{"formula": "O vacancy near the interface of SiO₂ on polar 4H-SiC surfaces", "case": "d = 0.9 Å into a-SiO₂ from interface 1, 4H-SiC(0001) Si face / a-SiO₂, 2 Si nearest neighbors", "xc": "HSE06", "remark": "one site in one model; one charge is only metastable; this method missed its lab check; includes rebonding", "optical charge-transition level from charge +1 to 0, relative to the 4H-SiC VBM [eV]": 1.32, "Franck-Condon relaxation energy in charge state 0 after the vertical transition from +1 [eV]": 1.56, "offset ΔQ of the potential energy minima in the configuration coordinate diagram, +1/0 [amu^½ Å]": 3.9}